| Compound | Symmetry | Case | Theory | Remark | Effective activation energy for Al-vacancy-mediated diffusion in the basal plane at 300 °C (formation + migration) [eV] | Effective activation energy for Pt-vacancy-mediated diffusion in the basal plane at 300 °C (formation + migration) [eV] | Total effective activation energy Q for diffusion perpendicular to the c axis by the Pt antisite/vacancy defect pair at 300 °C, sum of formation and migration terms [eV] | Ea,eff(Al_i, basal, 300 °C), formation + migration [eV] | Ea,eff(Pt_i, basal, 300 °C), formation + migration [eV] |
|---|---|---|---|---|---|---|---|---|---|
| Pt2Al3 | P-3m1 | 0.2 at.% excess Al | PBEsol + dilute-defect thermodynamics | the same calculation in r2SCAN missed its lab check on diffusion in compounds | 3.60 | 3.04 | 7.70 | 1.57 | 4.41 |